A surface Zn atom (bonded to 4 O, and to O of the adsorbate; 1.2 Å below the adsorbate-free surface's top heavy atom) beside reacted H2O2 (split into HO2 (on Zn) and H (on O)) on hydroxylated wurtzite ZnO(0001) (5.6 bridging OH/nm²) (coverage 0.92 per nm²) was studied in HSE06 ΔSCF on r2SCAN+rVV10 geometries (remark: the slab has an unscreened polarization field; the slab's own field lowers the top's lines by roughly 0.2 eV against the substrate's; other products may be lower), where its Zn 2p3/2 binding energy shift relative to the substrate peak equals 0.11 eV.